Crystal	System	Method	Mean distance from Be to 3 O neighbours (for the defect's Be) [Å]	Net spin moment [μB]
β-Ga₂O₃	(Cl_O–Be_Ga) defect complex, charge 0, at a 4-fold site of Ga and a 3-fold site of O, Cs symmetry	r²SCAN	1.604	0